Calculated properties

quartz-type GeO2, point defect Ni_Ge, 1 in 9 by N12 (remark: doubtful: it includes the strain energy of another functional's geometry) => substitution energy E_sub 6.0 eV
Mn2Ge (space group P63/mmc), point defect Ni_Ge, 1 in 12 by r²SCAN+rVV10 => substitution energy E_sub 0.4 eV
CoGaSn (space group F-43m), Pb substituting for Ga, 1 in 8 by PET-MAD-S 1.6 (machine-learned potential) => substitution energy E_sub 0.9 eV
ordered Hg0.125Zn0.875S0.875Te0.125 (space group Pm), point defect In_Zn (site 7 of 7), 1 in 14 by PBEsol => substitution energy E_sub 1.6 eV
In3Ga3SSe5, point defect Zn_Ga (next to 1 In, 2 S and 1 Se) in a sheet, 1 in 9 by r²SCAN+rVV10 (remark: doubtful: it includes the strain energy of another functional's geometry) => substitution energy E_sub 0.8 eV
Fe4CoPt3 (space group C2/m), Ag substituting for Pt (next to 4 Co and 8 Fe), 1 in 12 by BEEF-vdW => substitution energy E_sub 1.5 eV
trigonal Na3InCl6, point defect Br_Cl, 1 in 24 by HSE06 => substitution energy E_sub 0.4 eV
TiIr6Rh (space group Fm-3m), Co substituting for Rh, 1 in 4 by r2SCAN (remark: doubtful) => substitution energy E_sub 0.3 eV
high-pressure cubic PdF2, point defect Al_Pd, 1 in 8 by PBEsol => substitution energy E_sub -7.6 eV
MgBi2Te4, Pb substituting for Bi in a sheet, 1 in 8 by MACE-MPA-0 (machine-learned potential) => substitution energy E_sub -0.1 eV
Ge9C (space group R3m), point defect Si_Ge (site 8 of 9), 1 in 36 by r2SCAN => substitution energy E_sub -0.4 eV
AuCuSn2 (space group P1), point defect Ge_Sn (site 3 of 6), 1 in 12 by vdW-DF2 (remark: doubtful: it includes the strain energy of another functional's geometry) => substitution energy E_sub 0.3 eV
Hf3RhCu2Al3 (space group P31m), point defect Ru_Rh, 1 in 6 by r²SCAN+rVV10 => substitution energy E_sub 1.0 eV
C15 TaV2 (space group Fd-3m), point defect Cd_V, 1 in 16 by LDA (remark: doubtful: it includes the strain energy of another functional's geometry) => substitution energy E_sub 1.1 eV
Hf4Co7Ge6 (space group Im-3m), point defect La_Hf, 1 in 8 by r2SCAN => substitution energy E_sub 1.5 eV
Ca2Rh4NiB4 (space group Fmmm), Co substituting for Rh (site 1 of 2), 1 in 12 by PET-OMat-S (machine-learned potential) => substitution energy E_sub 0.8 eV
ordered Mg0.25Hg0.75Se0.5Te0.5 (space group Pmm2), point defect P_Se (next to 4 Hg), 1 in 8 by r²SCAN+D4+SOC (remark: doubtful: it includes the strain energy of another functional's geometry) => substitution energy E_sub 1.1 eV
La2Pt2Ge3 (space group P21/m), point defect As_Ge (3-fold site), 1 in 12 by SOGGA (remark: doubtful: it includes the strain energy of another functional's geometry) => substitution energy E_sub -0.3 eV
KMnCl3 (space group I4/mcm), point defect Br_Cl (2-fold site), 1 in 24 by SevenNet-0 (machine-learned potential) => substitution energy E_sub 0.4 eV
WAlC2 (space group P3m1), point defect N_C (next to 1 Al and 3 W), 1 in 18 by r²SCAN+rVV10 (remark: doubtful: it includes the strain energy of another functional's geometry) => substitution energy E_sub -1.5 eV
Ga5AlAs4Sb2 (space group P3m1), point defect Bi_Sb (next to 4 Ga), 1 in 8 by PBEsol+D3(BJ) (remark: doubtful: it includes the strain energy of another functional's geometry) => substitution energy E_sub 0.5 eV
CaY3Pt8 (space group P3m1), point defect Cu_Pt (site 2 of 4), 1 in 24 by r²SCAN+rVV10 => substitution energy E_sub 0.7 eV
Y5Ag2In (space group I4/mcm), point defect Hg_In, 1 in 4 by PET-OMAD-S (machine-learned potential) => substitution energy E_sub 0.1 eV
VMnRuCo (space group F-43m), point defect W_Mn, 1 in 8 by r2SCAN (remark: doubtful: the cells may be in different spin or electronic states, so their differences needn't come from the stated change) => substitution energy E_sub 0.7 eV
Y5Si3 (space group P63/mcm), Na substituting for Y (15-fold site), 1 in 20 by LDA (remark: doubtful: it includes the strain energy of another functional's geometry) => substitution energy E_sub 1.8 eV
La2Ir3CoSi4 (space group P-4m2), point defect Ba_La, 1 in 6 by GAM => substitution energy E_sub 2.5 eV
ordered Sn0.1Si0.9 (space group Cm), point defect Al_Si (site 4 of 5), 1 in 45 by r²SCAN+rVV10 (remark: doubtful) => substitution energy E_sub 0.6 eV
rock-salt PbTe (space group Fm-3m), point defect W_Pb, 1 in 16 by r2SCAN => substitution energy E_sub 4.1 eV
WMoRu3Co3 (space group P-6m2), point defect Rh_Ru, 1 in 9 by PBEsol => substitution energy E_sub -0.4 eV
Zr4BN2 (space group P21/m), point defect As_N, 1 in 8 by PBEsol (remark: doubtful: it relaxed to a cell whose proportions differ from the given one's by over 8%) => substitution energy E_sub 3.5 eV
CaYRh4Ge4 (space group Cmmm), point defect Co_Rh, 1 in 12 by PET-OMat-S (machine-learned potential) => substitution energy E_sub 0.8 eV
RhCo3Sb12 (space group R-3), point defect Bi_Sb (next to 1 Co, 1 Rh and 2 Sb), 1 in 24 by r²SCAN+rVV10 (remark: doubtful: it includes the strain energy of another functional's geometry) => substitution energy E_sub 0.4 eV